1. SrLaPt4 (C2/m, monoclinic): DFT-PBEsol density of states within about 0.4 eV of the Fermi energy 0.654 states/eV per atom, highest zone-center phonon frequency of the computed cell 200.7 cm^-1
2. HfTiTa2Ge2 (P4mm): DFT-PBEsol density of states within about 0.4 eV of the Fermi energy 0.490 states/eV per atom, highest zone-center phonon frequency of the computed cell 260.6 cm^-1, HfTaGe–TiTaGe mixing energy (P4/nmm endmembers as reference) 10.12 meV atom⁻¹
3. Y2Rh4AlGa3 (Amm2, orthorhombic): DFT-PBEsol density of states within about 0.4 eV of the Fermi energy 0.476 states/eV per atom, arithmetic mean of the Voigt and Reuss shear moduli 43.55 GPa, Young's modulus (Voigt–Reuss–Hill average) 117.6 GPa, highest zone-center phonon frequency of the computed cell 363.3 cm^-1, YRh2Ga2–YRh2Al2 mixing energy (I4/mmm endmembers as reference) -5.322 meV atom⁻¹, Poisson's ratio (Voigt–Reuss–Hill average) 0.350
4. Ti3Sn2S5Se5 (P3m1, trigonal), under 8 GPa pressure: DFT (LDA) density of states within about 0.4 eV of the Fermi energy 0.288 states/eV per atom
5. Sc6CoNi3Zn2 (I4mm, tetragonal): DFT-PBEsol density of states within about 0.4 eV of the Fermi energy 0.695 states/eV per atom, highest zone-center phonon frequency of the computed cell 277.5 cm^-1, Sc3Co2Zn–Sc3Ni2Zn mixing energy (P4/mmm endmembers as reference) -0.204 meV atom⁻¹
6. Pd3In (R-3m): DFT (LDA) density of states within about 0.4 eV of the Fermi energy 0.808 states/eV per atom
7. La4AuAl (P4/mmm, tetragonal): revTPSS density of states within about 0.4 eV of the Fermi energy 1.136 states/eV per atom
8. BaCaZn2Ge2 (Imm2): DFT-r2SCAN density of states within about 0.4 eV of the Fermi energy 0.215 states/eV per atom, highest zone-center phonon frequency of the computed cell 234.5 cm^-1, BaZnGe–CaZnGe mixing energy (P63/mmc endmembers as reference) 37.14 meV atom⁻¹
9. ScCo2BSi (Fmm2, orthorhombic): DFT-r2SCAN density of states within about 0.4 eV of the Fermi energy 0.408 states/eV per atom
10. TiAl3 (titanium trialuminide) (I4/mmm, tetragonal), in the CrAl3 lattice: r2SCAN-L density of states within about 0.4 eV of the Fermi energy 0.499 states/eV per atom
11. Sc2PdZn (P4/mmm, tetragonal): DFT-r2SCAN density of states within about 0.4 eV of the Fermi energy 0.644 states/eV per atom, highest zone-center phonon frequency of the computed cell 251.7 cm^-1
12. ZrTaSi (I4/mmm): r2SCAN+D3(BJ)-ATM density of states within about 0.4 eV of the Fermi energy 0.468 states/eV per atom
13. Sc2ZrTiAu8 (I4/mmm, tetragonal): DFT-HSE06 density of states within about 0.4 eV of the Fermi energy 0.239 states/eV per atom, spin polarization near E_F 1.63 %, largest atomic spin magnetic moment 0.985 Bohr magnetons
14. MgTi2O4 (Fd-3m): vdW-DF-C09 density of states within about 0.4 eV of the Fermi energy 0.591 states/eV per atom
15. L10 IrMn (P4/mmm): vdW-DF-C09 density of states within about 0.4 eV of the Fermi energy 1.087 states/eV per atom, largest atomic spin magnetic moment 2.539 Bohr magnetons
16. SrAg2 (C2/m, monoclinic): DFT (LDA) density of states within about 0.4 eV of the Fermi energy 0.373 states/eV per atom
17. Ga6N2P2SbAs (P1): r2SCAN+SOC density of states within about 0.4 eV of the Fermi energy 0.044 states/eV per atom
18. Zr3CuAu2Ga3Sn3 (P-1, triclinic), biaxially strained by -3% in the (010) plane, cell otherwise fixed: DFT-r2SCAN density of states within about 0.4 eV of the Fermi energy 0.358 states/eV per atom, E(ε) − E(0) 29.78 meV atom⁻¹, mean in-plane stress (negative in compression) -9.245 GPa
19. Ti2TaNbCu8 (C2/m, monoclinic), biaxially strained by +2% in the (010) plane, cell otherwise fixed: DFT (LDA) density of states within about 0.4 eV of the Fermi energy 0.470 states/eV per atom
20. CoCu5 (C2/m, monoclinic): r2SCAN+rVV10 density of states within about 0.4 eV of the Fermi energy 0.386 states/eV per atom, spin polarization near E_F -28.01 %, largest atomic spin magnetic moment 1.881 Bohr magnetons
21. Al2Ga2N2PAs (Fmm2, orthorhombic): DFT-HSE06 density of states within about 0.4 eV of the Fermi energy 0.070 states/eV per atom, Ga4N2PAs–Al4N2PAs mixing energy (I-42m endmembers as reference) -5.927 meV atom⁻¹
22. Ga4Al2N4SbP (Cm), +3% biaxial strain in the (100) plane, other dimensions held: DFT-HSE06 density of states within about 0.4 eV of the Fermi energy 0.050 states/eV per atom, E(ε) − E(0) 26.30 meV atom⁻¹, mean in-plane stress (negative in compression) 8.972 GPa
23. Pd2Ni2GeSi (P4mm, tetragonal): optPBE-vdW density of states within about 0.4 eV of the Fermi energy 0.239 states/eV per atom
24. HfReSn2S8 (C2/m, monoclinic): GAM density of states within about 0.4 eV of the Fermi energy 0.500 states/eV per atom